{"formula": "Ta2O5", "sg": "Pmmn, orthorhombic", "case": "-1% uniaxial strain parallel to [001]", "xc": "GGA-PBE", "d_max from Ta to its first coordination shell [angstrom]": 2.228, "average transverse strain [%]": 0.146}